Cl-modified Cu(111) (9.1 Cl nm⁻² added to the bare surface), recoil ejection of Cu from the surface, outward normal kick of 7.485 eV, Cu site with 9 Cu-Cu and 3 Cu-Cl bonds to the surface, 1.60 Å down from the uppermost atom, 0.66 nm² surface cell at 0 K, one trajectory
functional: r²SCAN molecular dynamics
increase in potential energy at t = 87.12 fs: 3.42 eV
increase in potential energy at t = 105.53 fs: 4.31 eV
increase in potential energy at t = 123.95 fs: 5.04 eV
increase in potential energy at t = 150.29 fs: 5.56 eV
increase in potential energy at t = 181.55 fs: 6.05 eV

V at the Mo/TiN coincidence phase boundary, (110) plane of Mo against the Ti-terminated (111) plane of TiN, areal solute density 1/0.98 nm⁻², commensurate 14:13 surface cells, θ = 0.8°, ε(TiN) = 0.2%, -2.7%
functional: RPBE
remark: the same calculation in r2SCAN missed its lab check; an idealized interface, with no sites tried inside the TiN
free-surface minus interface segregation energy per solute atom (Rice-Wang, negative = embrittling), with the solute on the TiN fracture surface: 1.27 eV

cyclo[C(O)CCHCHCCCH2CH2] adsorbed on Ir(100)
functional: rev-vdW-DF2
net QTAIM charge on the adsorbate: -0.93 e
ΔΦ (after minus before adsorption) at one adsorbate per 1.19 nm²: -1.14 eV
highest-frequency harmonic mode of the adsorbate: 3054 1/cm

adsorbed Mo monomer on Au(111) stretched biaxially by 1.5%
functional: r²SCAN+rVV10
remark: not checked against measurements
surface migration energy by the hopping mechanism, easiest direction: 0.061 eV
adatom–substrate atom exchange barrier: 0.568 eV

AlN(0001), with NH2 on three in four of the top Al atoms and NH3 on the rest, recoil ejection of Al(NH3) from the surface, kick along the outward normal to the group Al(NH3) as a whole, which has 3 Al-N bonds to the surface and whose Al lies 2.54 Å below the highest atom, 1.00 nm² cell at 0 K
functional: r²SCAN molecular dynamics
remark: not checked against measurements; a weaker kick already tears the group apart; the threshold for a recoil of one of its atoms alone could be quite different
threshold recoil energy (at which the Al leaves as Al): 23.1 eV

cubic GaAs in F-43m, No. 216, Zn in an interstitial site at the As core of the sessile vacancy-type Frank partial, Burgers vector b = 1/3⟨111⟩, dislocation line ∥ ⟨110⟩, stacking fault plane (111), most stable core found, defect spacing along the line 16.0 Å
functional: HSE06 on r²SCAN geometries
remark: not checked against measurements
thermodynamically stable defect charge state at the core, midgap Fermi level: 0.00 e
lowest-formation-energy charge state in the bulk crystal, EF at midgap: 2 e
Fermi level above the bulk VBM at which the defect at the core changes between charge states +2 and 0: 0.53 eV
Fermi level above the bulk VBM at which the defect at the core changes between charge states 0 and -2: 0.99 eV
bulk defect level (+2/0) above Ev: 0.78 eV

m-ZrO2, pair made of Hf at the Zr position and Ti at the Zr position (HfZr–TiZr), charge -2, spin 1, about C1 symmetry, nucleus: O with 2 Zr at 1.98 to 2.06 Å and 1 Ti at 2.15 Å, 2.15 Å from the atom with the most spin
functional: hybrid DFT (HSE06)
principal component of A(¹⁷O) with the smallest absolute value: 2.80 MHz
¹⁷O A-tensor eigenvalue of intermediate magnitude: 3.30 MHz
¹⁷O HFC principal value Aii (greatest in magnitude): 4.06 MHz
core-polarization contribution to the ¹⁷O isotropic hyperfine coupling constant: -0.15 MHz

amorphous GaZnO_x (Ga/Zn = 5/1), Ga atom (bonded to 5 O; 3.39 Å from the defect) at an O vacancy with two H 2.7 and 4.2 Å away (charge +2; as one H on metal and a hydroxyl; the missing O was bonded to 3 Ga; the metals nearest to the vacant site are Ga at 2.0 Å, Ga at 2.1 Å, Ga at 2.4 Å, Ga at 2.8 Å and Ga at 3.4 Å)
functional: DFT (r2SCAN)
remark: not checked against measurements; a learned potential made the glass; without the cell's charged background, about 0.2 eV higher per unit of positive charge; with the core hole its sign may differ
Ga 1s XPS binding energy shift (initial-state approximation) referenced to the mean of all Ga sites in the defect-free film: -0.37 eV
initial-state chemical shift of the Ga 1s XPS binding energy from the same atom's defect-free value: -0.14 eV

amorphous InGaO_x (In/Ga = 3/1), O atom (neighbours Ga at 1.86 Å (which has 5 O), In at 2.02 Å (4 O), In at 2.20 Å (6 O)), defect-free, melt-quenched sample 7, broadened by 1 eV, energy scale aligned to the experimental peak of ZnO
functional: r²SCAN with a full core hole
remark: not checked against measurements; a learned potential made the glass
O K-edge XAS peak cross-section (1st of 3 peaks): 0.74 Mb
cross section at the 2nd of 3 maxima in the O K-edge NEXAFS: 0.73 Mb
O K-edge XANES intensity at the top of peak 3 of 3 (as a cross section): 0.83 Mb

Ni/Si-terminated NiSi(010) with one Ni atom 5.0 Å below the surface replaced by Nb, crystal axes b, a, c in order of increasing length
functional: BEEF-vdW on rescaled rev-vdW-DF2 geometries
remark: the same calculation in rev-vdW-DF2 missed its lab check on pure metals
E_f(Nb_Ni) vs. solid Nb and FM bulk Ni: 1.84 eV

the reactant complex of the gas-phase reaction MoH2Cp2 + Si(OCH3)(OSiH3)3 → MoH(CH3O)Cp2 + SiH(OSiH3)3, singlet; second reactant: a molecular model of a methoxy group; surface modeled: silica
functional: ωB97X-D3(BJ)
ΔS with respect to the free reactants at 298 K and 1 bar: -198.6 J/(mol K)
Hirshfeld group charge Q of the atoms originating from the first reactant: 0.06 e

clean monoclinic HfO2(-111) surface, recoil ejection of O from the surface, kick 50° from the outward normal at a random open azimuth to the outermost O, which has 2 O-Hf bonds to the surface, 1.31 nm² cell at 0 K, single trajectory after a 16.11 eV recoil
functional: r²SCAN molecular dynamics
spin moment inside the atomic spheres of the oxygen at 5.99 fs: 0.00 μ_B
spin moment inside the atomic spheres of the oxygen at 13.85 fs: 0.58 μ_B
spin moment inside the atomic spheres of the oxygen at 22.92 fs: 0.95 μ_B
spin moment inside the atomic spheres of the oxygen at 33.45 fs: 0.95 μ_B
spin moment inside the atomic spheres of the oxygen at 45.4 fs: 1.06 μ_B
spin moment inside the atomic spheres of the oxygen at 59.94 fs: 1.18 μ_B

reaction Ti(CH3)2Cp2* → Ti(CH3)Cp2* + CH3* on Si/Ti-terminated C54-TiSi2(131) (axes a < b < c)
functional: harmonic transition-state theory on rev-vdW-DF2
remark: this method missed its lab check on barriers; an adsorbate's ring lies on the surface, and has nearly left its metal; the barrier may be too low, as DFT didn't follow the whole path
common logarithm of the rate constant of the back reaction in s⁻¹ per site, at 300 °C and unit coverages: 0.0

Al/Ru-terminated RuAl(110) with one Al atom 4.2 Å below the surface replaced by Hf
functional: rev-vdW-DF2
remark: this method missed its lab check on pure metals
Hf_Al defect formation energy with chemical potentials from solid Hf and solid Al: -0.42 eV

HfF4 (-111), reaction Hf* + 4 F* + 3 Hacac(g) → Hf vacancy + HfF(acac)3(g) + 3 HF(g) at a top Hf atom (originally bonded to 6 F), periodic surface cell, 1.78 nm² in area
functional: r²SCAN+rVV10
remark: this method missed its lab check on which materials etch
energy of the overall reaction per atom removed: 2.65 eV

non-crystalline In–Ga–Zn oxide with [In]:[Ga]:[Zn] = 1:3:2, In atom (bonded to 5 O; 3.77 Å from the defect) at an O vacancy with one H 3.8 Å away (charge -1; as H on metal; the missing O was bonded to 3 Ga; the metals nearest to the vacant site are Ga at 1.4 Å, In at 2.1 Å, Zn at 2.4 Å, Ga at 3.3 Å and Ga at 3.4 Å)
functional: DFT (r2SCAN)
remark: such values missed their lab check, which had only other elements; a learned potential made the glass; metals trap two of the electrons, and in HSE06 such forms are almost never as stable as charge +1
¹¹⁵In NMR quadrupolar coupling parameter C_Q: -299 MHz
quadrupole asymmetry parameter η: 0.48

gas-phase formation of Hf(NH2)4 and HF from Hf(NH2)3F and NH3 by protonolysis
functional: collision-limit rate theory on ωB97M-V//ωB97X-D3(BJ)
remark: this method missed its lab check on rates; no saddle was found, and the real rate may be far lower
upper bound on log10(k∞/cm³ molecule⁻¹ s⁻¹) at 100 °C: -26.5
upper bound on log10(k∞/cm³ molecule⁻¹ s⁻¹) at 200 °C: -22.8
upper bound on log10(k∞/cm³ molecule⁻¹ s⁻¹) at 300 °C: -20.3
upper bound on log10(k∞/cm³ molecule⁻¹ s⁻¹) at 400 °C: -18.6

reaction Ni(acac)2* + H* → Ni(acac)* + Hacac* on Al-terminated NiAl(100), Hacac: acetylacetone (enol), acac: acetylacetonate
functional: RPBE//rev-vdW-DF2
remark: the path may rise further; an H atom lies under the surface at this top, so a lower path may exist; the barrier may be far too high, as the path may not begin at the reactant's lowest pose; only an estimate, as no saddle converged
activation barrier with respect to the separately adsorbed reactants: 2.56 eV

decomposition of surface-bound SiH3Cl to surface-bound SiH3 and Cl on Si-terminated CoSi2(111) bearing an Cl precoverage of 9.9 per nm², slab area 1.12 × 10⁻¹⁴ cm² per cell
functional: harmonic transition-state theory on optB88-vdW//rev-vdW-DF2
remark: the same calculation in rev-vdW-DF2 missed its lab check on clean surfaces' barriers; the surface itself rearranges; the layer has a lower arrangement that the search missed; the saddle has no imaginary mode on a rigid slab; the layer rearranges into a higher form than its reference, and a lower one may exist; may include a further rebuilding of the surface; DFT didn't follow the whole path
200 °C forward rate constant, log10(k/s⁻¹): -33.3
300 °C forward rate constant, log10(k/s⁻¹): -25.8
400 °C forward rate constant, log10(k/s⁻¹): -20.5

gas-phase dissociation Pt(MeCp)HMe2 → PtHMe2 + MeCp
functional: PBE0-D3(BJ)//ωB97X-D3(BJ)
remark: not checked against measurements
ΔE_diss(0 K): 3.27 eV

a 4-layer stack of GaS in AbbA CaaC AbbA BccB stacking, sites lettered from the bottom, anions in capitals
functional: DFT (LDA)
remark: not checked against measurements
site-averaged electrostatic potential difference φ_2 − φ_1 (layers indexed bottom to top): 29.9 mV
site-averaged electrostatic potential difference φ_3 − φ_2 (layers indexed bottom to top): -23.9 mV
site-averaged electrostatic potential difference φ_4 − φ_3 (layers indexed bottom to top): -29.3 mV

one Br atom on free-standing graphene with a divacancy whose 4 rim atoms are replaced by O, at the transition state for passing through
functional: rev-vdW-DF2 on r²SCAN+rVV10 geometries
remark: bonds of the sheet break open
net spin moment: 0.00 μ_B

Al diffusion along the Σ13 (431)[-111] symmetric tilt grain boundary in bcc Mo
functional: DFT (PBEsol)
remark: the same calculation in r2SCAN missed its lab check
solute segregation energy from the preferred site in bulk molybdenum (negative for binding): -0.10 eV

InP in F-43m, N on P's site at the P core of the 90° Shockley partial, Burgers vector 1/6⟨112⟩, line along ⟨110⟩, glide plane (111), core structure: glide set, with the double-period reconstruction, one defect per 16.7 Å of line
functional: DFT (r2SCAN)
remark: this method missed its lab check in Si
defect–dislocation binding energy at EF = EV + 0.49 eV, positive for attraction: 0.68 eV
defect–dislocation binding energy at EF = EV + 1.03 eV, positive for attraction: 0.75 eV